First-principles data

r2SCAN+D3(BJ)-ATM predicts that a phosphorus dopant on a tin site in Ca2SnO4 (Pbam) (sublattice concentration 1/4) has a substitution energy of 2.1 eV. rev-vdW-DF2 predicts that ordered CrGaSe1.5S1.5 (Cm) (remark: doubtful) has a hole mass (harmonic mean over directions) of 0.835 m_e. GGA-PBEsol predicts that TiWMoAl9 (Fmm2) has a density of states within about 0.4 eV of the Fermi level of 0.378 states/eV per atom. PET-OMat-S (machine-learned potential) predicts that Li2SrAsH (Cmcm) (remark: without LO-TO splitting) has a highest zone-center phonon frequency of 1048 cm-1. r2SCAN+D3(BJ) predicts that Sc5Rh4Sn (P4/mmm) has a calculated band gap of 0.0 eV. HSE predicts that neutral scandium on the indium site in ScCo2In (P4/mmm) (32-atom host supercell) has a density of states within about 0.4 eV of the Fermi level of 0.241 states/eV per atom. r²SCAN predicts that Ge substituting for In in CuAu-ordered CuInS2 (P-4m2) (1 in 8) has a lattice constant a of 3.928 Å, a lattice constant c of 5.477 Å, a mean distance from the doped site to its 4 nearest neighbours of 2.450 Å and a change in volume per atom of -0.406 %. GGA-PBEsol predicts that a zirconium dopant on a hafnium site in VHf2TaC4 (R-3m) (sublattice concentration 1/8) has a substitution energy of 0.1 eV. r²SCAN predicts that a neutral yttrium-site vacancy in Y2Ni2O7 (Fd-3m) (44-atom host supercell) has a calculated gap between filled and empty levels of 0.000 eV and a calculated widest gap near the Fermi level of 0.201 eV. rVV10 predicts that a neutral sulfur-site vacancy (site 2 of 9) in ordered Hf0.6Zr0.4S1.8Se0.2 (P3m1) (45-atom host supercell) (remark: doubtful: the moment doesn't fit the electron count, so bands are partly filled on this k-mesh) has a net spin moment of the cell of 1.558 μB and a largest spin moment on one atom of 0.236 μB. r2SCAN+SOC gives a calcium dopant on a magnesium site in Mg2AuIn (P4/mmm) (sublattice concentration 1/16) a substitution energy of -0.5 eV. r2SCAN+D3(BJ) predicts that Mo2ReS5Te (Cm) has a lattice constant a of 17.02 Å, a lattice constant b of 3.206 Å and a lattice constant c of 6.590 Å. vdW-DF2 gives a lead dopant on an indium site in Y4InSnC2 (P-6m2) (sublattice concentration 1/4) (remark: doubtful: it includes the strain energy of another functional's geometry) a substitution energy of -0.4 eV. GGA-PBEsol predicts that the CoCuAl (100) surface (P21/m) (3.8-Å-thick slab) has a density of states within about 0.2 eV of the Fermi level of 0.926 states/eV per atom, a spin polarisation near the Fermi level of -57.40 % and a largest spin moment on one atom of 1.440 μB. PBEsol+DMFT gives Re3Fe3AlGa (Fmmm) a largest lasting moment of a d shell in the paramagnet of 2.185 μB and a largest instantaneous moment of a d shell of 2.533 μB. rVV10 predicts that the ThFe2Ge2 (101) surface (I4/mmm) (7.5-Å-thick slab) has a calculated band gap of 0.0 eV. HSE predicts that the Ag3CuIn3 (10-10) surface (P63/mmc) (14.4-Å-thick slab) (remark: doubtful: it includes the strain energy of another functional's geometry) has a surface energy of 0.6 J/m2. optB88-vdW gives LaYBC2 (I4mm) a density of states within about 0.4 eV of the Fermi level of 0.302 states/eV per atom. GGA-PBEsol predicts that the β2-Na2ThF6 (10-10) surface (20.7-Å-thick slab) has an electron affinity of 1.3 eV. HSE predicts that a neutral Ru-on-W antisite in WMo2Ru5 (Fmm2) (32-atom cell, from the pure elements) (remark: doubtful: it includes the strain energy of another functional's geometry) has a formation energy of 0.6 eV. GGA-PBEsol predicts that a neutral native fluorine interstitial in RbLiSiF6 (P312) (27-atom host supercell) has a net spin moment of the cell of 1 μB and a largest spin moment on one atom of 0.684 μB. r2SCAN+D3(BJ)-ATM predicts that Se substituting for P in Zn3PBrI2 (Pm) (1 in 4) has a calculated widest gap near the Fermi level of 2.034 eV and a calculated gap between filled and empty levels of 0.000 eV. HSE gives a titanium dopant on a niobium site (site 3 of 5) in ordered NbAs0.5P0.5 (C2) (sublattice concentration 1/16) (remark: doubtful) a calculated gap between filled and empty levels of 0.000 eV. r²SCAN gives TiTa3W2N6 (P3m1) a lattice constant a of 2.917 Å and a lattice constant c of 17.06 Å. MS1 gives Pb substituting for Zr (8-fold site) in Zr5Ge3O (P-31m) (1 in 30) (remark: doubtful: it includes the strain energy of another functional's geometry) a substitution energy of 3.6 eV. r²SCAN gives a neutral Ge vacancy (next to 2 C) in Ge2C (P21) (24-atom cell) (remark: doubtful: the result may have an error that comes from the set-up or the analysis) a mean outward shift of the defect site's first shell of neighbours of 0.307 Å. PET-OMat-S (machine-learned potential) gives FeCo5 (P-3m1) a volume of 11 Å³/atom. r²SCAN gives a (10-10) film of FeB2 (about 10 Å thick, with Co for the outermost Fe) a density of states within about 0.2 eV of the Fermi level of 0.419 states/eV per atom. GGA-PBEsol gives a neutral hafnium-site vacancy in HfTiMoCu (P4mm) (32 atoms per supercell, pure elements as reference) a formation energy of 3.4 eV. PET-OMat-S (machine-learned potential) gives the (100) surface of In4GeS3 (Pmmn) (8.3 Å film) a surface energy of 0.2 J/m2. GGA-PBEsol gives the Mg2AgGaSe4 (100) surface (I-42m) (11.9-Å-thick slab) a surface energy of 0.7 J/m2. optPBE-vdW gives Zr5NbC6 (C2/m) a calculated band gap of 0.0 eV.